Computed values

Calculations on KYIn2Cl6 (space group No. 146) (R3 order with 70% unlike pairs) with DFT (PBEsol) (remark: doubtful: it relaxed to a cell whose proportions differ from the given one's by over 8%) yield an enthalpy of formation of -1.7 eV/atom.
With hybrid DFT (HSE06), we obtain for EuCa2Sn4 (space group No. 71) a mean density of states in a window of roughly ±0.2 eV centred on E_F of 0.368 states/eV per atom, a spin polarization near the Fermi level of 8.97 %, a G_VRH of 16.31 GPa, a VRH-averaged elastic modulus E of 42.64 GPa, a largest atomic spin magnetic moment of 7.041 μ_B and a Hill-averaged Poisson ratio of 0.307.
With DFT (PBEsol), we obtain for MnPd5As (space group P4/mmm) (-3% biaxial strain in the (001) plane, other dimensions held) (remark: not the ground state) a magnetization M of 0.0 Bohr magnetons per atom.
Calculations on ordered NbCoGe0.5Si0.5 (space group No. 26) (at 8 GPa) with DFT (r2SCAN) yield an a of 3.636 Å, a b lattice parameter of 6.986 Å, a lattice constant c of 6.192 Å, a crystallographic density D_x of 8.538 g/cm³, a mean NN distance of 2.380 Å and a shortest Nb–neighbor distance in the first coordination shell of 2.599 Å.
Calculations on ScAuPd4 (space group No. 216) (on the lattice of ErAuPd4) with PET-OMat-S (machine-learned potential) yield a G_VRH of 44.83 GPa, a VRH-averaged elastic modulus E of 119.4 GPa, a C11 of 165.3 GPa, a C12 of 95.05 GPa, a C44 of 52.77 GPa and a Hill-averaged Poisson ratio of 0.332.
With DFT (PBEsol), we obtain for ordered Ta0.5Nb0.5Al3 (space group No. 38) an enthalpy of formation of -0.4 eV/atom.
With DFT (r2SCAN), we obtain for SrNbAsO2 (space group P4/mmm) an enthalpy of formation of -2.1 eV/atom.
With PET-OMat-S (machine-learned potential), we obtain for Pu4BiSb3 (space group No. 221) a B_0 of 49 GPa.
With DFT (r2SCAN), we obtain for Kr (space group No. 225) (at 4 GPa) a computed electronic band gap of 8.4 eV. As measured, Kr (solid) at ambient pressure has a band gap of 11.6 eV (between occupied and unoccupied single-particle bands).
Calculations on SrN6 (space group P21/m) with PBEsol+D3 yield a hole effective mass m_h* harmonically averaged over directions of 3.056 m_e.
Calculations on HfZr2Ag (space group No. 123) (+2% biaxial strain in the (110) plane, other dimensions held) with LAK yield a mean density of states in a window of roughly ±0.2 eV centred on E_F of 0.808 states/eV per atom and an average Fermi velocity of 2.617 10⁵ m/s.
With DFT (PBEsol), we obtain for ordered Cd0.25Mg0.75Te (space group No. 25) an average electron effective mass of 0.15 m_e.
With DFT (r2SCAN), we obtain for Ti2TaOs (space group No. 123) a crystallographic density D_x of 12.06 g/cm³, a mean NN distance of 2.711 Å, an a of 3.081 Å, a lattice constant c of 6.771 Å and a mean bond length between the Os site and its 8 nearest neighbours of 2.659 Å.
With GW (G0W0 from PBE), we obtain for B2 IrAl (space group Pm-3m) a computed electronic band gap of 0.0 eV.
Calculations on Rh3Ni2Cu (space group No. 156) with DFT (PBEsol) yield a magnetization M of 0.4 Bohr magnetons per atom.
With rev-vdW-DF2, we obtain for VSn2PtS8 (space group No. 10) a mean density of states in a window of roughly ±0.4 eV centred on E_F of 0.305 states/eV per atom, a spin polarization near the Fermi level of 55.51 % and a largest atomic spin magnetic moment of 1.117 μ_B.
With DFT (PBEsol), we obtain for Al3B4N7 (space group R3m) (+0.5% uniaxial strain along [11-20]) a computed electronic band gap of 2.9 eV.
Calculations on purple plague (AuAl2) with DFT (PBEsol) yield an a of 6.000 Å, a crystallographic density D_x of 7.715 g/cm³ and a mean NN distance of 2.598 Å. When AuAl2 (Fm-3m) is measured, a = 5.99 Å (C1 (fluorite or antifluorite type)) and the density is 7.5 g/cm³ (C1).
Calculations on Sc3Ga2Al3P8 (space group No. 35) with PET-OMAD-S (machine-learned potential) (remark: without LO-TO splitting) yield an ω_max(Γ) of 435 cm^-1.
Calculations on CsHfBr3 (space group No. 194) (on the lattice of CsHfI3) with DFT (LDA) yield a mean density of states in a window of roughly ±0.2 eV centred on E_F of 0.645 states/eV per atom.
With hybrid DFT (HSE06), we obtain for ordered In0.25Al0.75Sb0.25As0.75 (space group No. 25) an enthalpy of formation of -0.5 eV/atom.
With DFT (LDA), we obtain for TiMn4Mo (space group No. 216) (remark: doubtful: the average over energy may be far from the value at the Fermi level itself, and can even change the other way) a mean density of states in a window of roughly ±0.2 eV centred on E_F of 1.632 states/eV per atom.
Calculations on CoNi2Pd (space group No. 123) with MACE-MPA-0 (machine-learned potential) yield an enthalpy of formation of 0.0 eV/atom.
Calculations on La2InTe (space group No. 47) with SCAN+rVV10 yield an enthalpy of formation of -1.2 eV/atom.